First-principles data

Calculations on ordered InSb0.5As0.5 (I-42m) with DFT (r2SCAN) yield a formation energy from the elements of -0.3 eV per atom.